Calculated properties

We ran r2SCAN on Zn4HfN4 (I213) and found that its calculated least direct gap is 1.10 eV.

When bismuthinite (Bi$_2$S$_3$) is calculated with r²SCAN+rVV10, the calculated least direct gap is 1.65 eV. Measurements on Bi2S3 (Pnma) find a smallest direct gap of 1.7 eV (electrodeposited film).

When C2H4As4O4 (P21/m) is calculated with HSE06+D3, the calculated least direct gap is 3.72 eV, the density is 3.50 g/cm³ and the energy above competing phases is 261 meV/atom.

We ran r²SCAN+U on RhFeCa$_3$O$_6$ (R$\bar{3}$c, #167) and found that its calculated least direct gap is 1.68 eV.

When ThTe$_2$ (P42$_1$2, #90) is calculated with HSE06, the calculated least direct gap is 1.43 eV.

When Fe$_2$RbS$_3$ (Cmcm, #63) is calculated with HSE06, the calculated least direct gap is 2.49 eV.

When CoBe2H5 (I4) is calculated with HSE06, the calculated least direct gap is 0.85 eV.

We ran r²SCAN+rVV10 on CoGeNS2 (P-3) and found that its calculated least direct gap is 0.58 eV.

We ran HSE06+D3 on ZrN2O5 (P-1) and found that its calculated least direct gap is 4.47 eV and its density is 3.19 g/cm³.

When GaAgO$_2$ (I$\bar{4}$2d, #122) is calculated with r²SCANh, the calculated least direct gap is 1.46 eV, the density is 6.46 g/cm³ and the energy above competing phases is 72 meV/atom. As measured, GaAgO2 (β, cristobalite structure, Pna21) has a band gap of 2.18 eV.

When GaCoGeO$_5$ (P$\bar{1}$, #2) is calculated with r²SCAN+U, the calculated least direct gap is 2.64 eV.

We ran HSE06 on Th$_2$ScPN$_2$S (R3m, #160) and found that its calculated least direct gap is 2.30 eV.

When C3O2 (I-4m2) (no spin) is calculated with r²SCAN+rVV10, the calculated least direct gap is 2.77 eV.

When In$_2$Ni$_3$O$_6$ (C2/m, #12) is calculated with r2SCAN, the calculated least direct gap is 1.55 eV.

When B$_{14}$Se$_5$ (P2$_1$/m, #11) is calculated with HSE06, the calculated least direct gap is 3.01 eV and the calculated band gap with spin-orbit coupling is 2.97 eV.

When TiCuBiO$_4$ (Pc, #7) is calculated with r²SCAN+rVV10, the calculated least direct gap is 1.06 eV.

We ran HSE06 on double perovskite ScCa$_2$SbO$_6$ and found that its calculated least direct gap is 5.98 eV.

When SrI$_2$ (P$\bar{3}$m1, #164) is calculated with HSE06, the calculated least direct gap is 4.95 eV.

We ran HSE06 on AcTlTe$_2$ (Fm$\bar{3}$m, #225) and found that its calculated least direct gap is 1.76 eV.

We ran HSE06 on Bi$_4$Mn$_4$Ca$_3$Te (R$\bar{3}$m, #166) and found that its calculated least direct gap is 1.40 eV.

We ran r²SCAN+U+rVV10 on Fe(OH)$_3$·H$_2$O (R3, #146) and found that its calculated least direct gap is 2.74 eV.

We ran r²SCAN+rVV10 on ZrScAg$_3$Te$_5$ (C2/m, #12) and found that its calculated least direct gap is 0.66 eV.

We ran HSE06 on MoFeCsO$_5$ (P2$_1$, #4) and found that its calculated least direct gap is 4.24 eV.

We ran HSE06 on RuCrP (Pnma, #62) and found that its calculated least direct gap is 0.50 eV.

We ran r2SCAN on NbGdSiN$_4$ (Fddd, #70) and found that its calculated least direct gap is 1.49 eV.

When Ba2TiSi2O8 (P4bm) is calculated with HSE06, the calculated least direct gap is 6.00 eV, the density is 4.39 g/cm³ and the energy above competing phases is -12 meV/atom. As measured, it has a density of 4.45 g/cm³ (fresnoite, single crystal).

When Fe$_2$Pb$_2$O$_5$ (Ima2, #46) is calculated with r²SCAN+U, the calculated least direct gap is 1.87 eV.

When CdGeN$_2$ (I$\bar{4}$2d, #122) is calculated with HSE06, the calculated least direct gap is 2.07 eV.

When CaCO$_3$ (Cmcm, #63) is calculated with r2SCAN, the calculated least direct gap is 5.03 eV.

We ran HSE06 on SeO$_2$ (Cmce, #64) and found that its calculated least direct gap is 5.27 eV.

We ran HSE06 on Cd$_2$SeI$_2$ (Cmc2$_1$, #36) and found that its calculated least direct gap is 2.46 eV and its calculated band gap with spin-orbit coupling is 2.18 eV.

When cubic Mg$_3$Sb$_2$ is calculated with r²SCANh, the calculated least direct gap is 2.01 eV, the calculated band gap with spin-orbit coupling is 1.80 eV, the density is 3.58 g/cm³ and the energy above competing phases is -127 meV/atom. In the lab, Mg3Sb2 (P-3m1) shows a band gap of 0.82 eV (0 K) and a density of 4.088 g/cm³ (298 K).